Calculated properties

MVS predicts that HfLuB4 in Pmmm has a calculated VBM–CBM gap of 0.00 eV.